DFT results

Formula & Space group & System & Functional & Remark & Result & experiment \\
\hline
As2 Ge1 K2 & Ibam, orthorhombic & - & HSE06 hybrid DFT & - & computed least direct gap 1.69 eV; computed band gap with spin-orbit coupling 1.58 eV & - \\
Cu3 Li4 Mn5 O16 & Cm, monoclinic & - & r2SCAN meta-GGA & the magnetic order is undecided & largest atomic moment 2.50 μB; magnetisation 0.09 T; size of the spin polarisation at Fermi level 100 %; lead of parallel spins over the best other order -54 meV per magnetic atom & - \\
huanzalaite (MgWO$_{4}$) & - & - & r2SCAN+U & - & density 6.89 g/cm³ & density 6.89 g/cm³ \\
BiScTe3 & P2/m & - & the study of doping limits (r2SCAN+rVV10, against HSE06's band edges) & - & p-type doping limit above the valence-band top 0.15 eV; n-type doping limit below the conduction-band bottom -0.18 eV & - \\
O7 Sn2 Sr3 & Cmcm, orthorhombic & - & G₀W₀@r2SCAN (with r2SCAN's spin-orbit coupling added) & - & computed least direct gap by G0W0 with spin-orbit coupling 4.98 eV; computed excess of the least direct gap over the band gap by G0W0 with spin-orbit coupling 0.16 eV & - \\
α-SrSiO3 & C2/c & metal: Al & r2SCAN meta-GGA & - & reduction limit against Al 0.41 V; capacity for Al of the first step of reduction 327 mAh/g & - \\
Ca3Hg2Se5 & I-4m2 & - & HSE06 hybrid DFT & or more & hole mass in HSE06, in the heaviest direction 50 mₑ & - \\
(001)-oriented matlockite-type LaOCl surface & - & - & r2SCAN meta-GGA & - & surface energy 0.24 J/m² & - \\
(100)-oriented Cu3 Ga8 Lu3 surface & Immm, orthorhombic & - & r2SCAN meta-GGA & - & surface energy 1.17 J/m² & - \\
Cr1 Ge1 O6 Sb1 & P4$_{2}$nm, tetragonal & - & HSE06 hybrid DFT & - & net magnetic moment 0.00 μB per atom & - \\
Hf3Al3C5 & P63/mmc & dilute Ge solute & DFT (PBEsol) & - & heat of solution of Ge on C's site 1.91 eV; heat of solution of Ge on C's site at saturation 1.97 eV; change of volume by one atom of Ge on C's site 14.2 Å³ & - \\
AlRuO4 & P21/c & interstitial O & r2SCAN meta-GGA & - & binding energy of one added O atom -2.57 eV; volume that one added O atom takes up 6.8 Å³; change of the cell's net moment with one O atom added 2 μB & - \\